When Ag3Fr2Cl5 (C2/m) (with the lattice vectors of Fr2Na3Cl5) is calculated with PET-MAD-S 1.6 (machine-learned potential), the lowest q = 0 optical phonon frequency ν_opt (minus sign if imaginary) is -34.29 cm-1.